GGA-PBE run on CdHg2ZnS4 (Cm), (010) surface, 8.2 Å film finished: electron affinity = 4.60 eV
revPBE run on rock-salt MgSe, (001) surface plane, film 10.9 angstroms in thickness finished: surface energy = 0.23 J/m²
PBE+D3(BJ) run on MoReW2S7Se (#6) finished: energy of formation = -0.78 eV per atom
r²SCAN run on PdCoFe (#44), neutral Pd-on-Co antisite defect, cell size N_atoms = 27 finished: density of states within about 0.4 eV of the Fermi level = 0.735 states/eV per atom, spin polarisation near the Fermi level = -67.65 %, net spin moment of the cell = 44.35 μB, largest spin moment on one atom = 3.058 μB
GGA-PBEsol run on SrHBr (P4/nmm), (100) surface, 12.5 Å film finished: ionization potential = 5.06 eV
GGA-PBEsol run on Hg2AsI (#160) finished: energy of formation = -0.13 eV per atom
GGA-PBE run on ordered Ge1.5Si1.5N4 (#146), neutral Ge vacancy, cell size N_atoms = 28 finished: mean outward shift of the defect site's first shell of neighbours = 0.013 Å, largest shift of a host atom = 0.116 Å
GGA-PBEsol run on ZrRuSi (P-62m) (remark: doubtful) finished: density of states within about 0.4 eV of the Fermi level = 0.473 states/eV per atom
GGA-PBE run on Ag3Sb (Pmmn), Pb substituting for Ag (site 1 of 2), 4.17% Pb finished: density of states within about 0.4 eV of the Fermi level = 0.264 states/eV per atom
revPBE run on Ag3Pd (#139), (100) surface plane, film 4.1 angstroms in thickness (remark: doubtful) finished: density of states within about 0.2 eV of the Fermi level = 0.436 states/eV per atom
r²SCAN run on PtGe2 (#58), (010) surface plane, film 15.5 angstroms in thickness (remark: doubtful: it includes the strain energy of another functional's geometry) finished: surface energy = 1.22 J/m²
GGA-PBEsol run on NiSi2 (#164), (11-20) surface plane, film 4.3 angstroms in thickness finished: mean distance to the nearest neighbour = 2.265 Å, distance between the film's outermost nuclei = 2.653 Å, shortest distance between two atoms = 2.245 Å
GGA-PBE run on Hf5C2N3 (C2/m) finished: lattice constant a = 10.75 Å, lattice constant b = 3.241 Å, lattice constant c = 7.938 Å
GGA-PBEsol run on CsCl-type LiHg (Pm-3m), (110) surface, 6.9 Å film finished: surface energy = 0.63 J/m²
GGA-PBEsol run on SrPtIn2 (Cmcm), (001) surface, 16.0 Å film finished: theoretical band gap = 0.00 eV
rev-vdW-DF2 run on Co4NbTi (#216), neutral Ti-on-Nb antisite defect, supercell size: 24 atoms, reference: pure elements (remark: doubtful: it includes the strain energy of another functional's geometry) finished: defect formation energy = -0.47 eV
PBE0@PBE run on rock-salt BaS (Fm-3m), (110) surface, 8.9 Å film finished: theoretical band gap = 3.83 eV [measured: bulk BaS (rock salt, Fm-3m): band gap 3.78 eV (indirect)]
PET-MAD-S 1.6 (machine-learned potential) run on wurtzite ZnSe, (11-20) surface plane, film 6.0 angstroms in thickness finished: surface energy = 0.43 J/m² [measured: ZnSe (F-43m): surface energy 0.6 J/m² ((110) face, fracture energy, fracture experiments)]
RPBE run on ordered Mg0.8Zn0.2O (#71) (remark: doubtful) finished: hole mass (harmonic mean over directions) = 2.198 m_e
MS2 run on AlGa2N3 (#36), neutral Al-on-Ga antisite defect (site 2 of 2), supercell size: 24 atoms, reference: pure elements (remark: doubtful: it includes the strain energy of another functional's geometry) finished: defect formation energy = -1.93 eV
PBE+D3(BJ) run on Sn3HfS8 (#8), Sb incorporated on the Sn sublattice (site 3 of 3), sublattice concentration 1/6 (remark: doubtful: it relaxed to a cell whose proportions differ from the given one's by over 8%) finished: net spin moment of the cell = 0.556 μB, largest spin moment on one atom = 0.078 μB
GGA-PBEsol run on TiMo, (010) film, about 12 Å thick ({110} on the underlying cubic axes), with Ta for the outermost Ti finished: work function = 4.83 eV
GGA-PBE run on ordered MgS0.5Se0.5 (#119), neutral S vacancy, cell size N_atoms = 32 finished: mean outward shift of the defect site's first shell of neighbours = -0.130 Å, largest shift of a host atom = 0.300 Å
PET-OMAD-S (machine-learned potential) run on HfN (P63/mmc) finished: energy of formation = -1.91 eV per atom [measured: HfN (cubic, Fm-3m): formation enthalpy -1.913 eV/atom]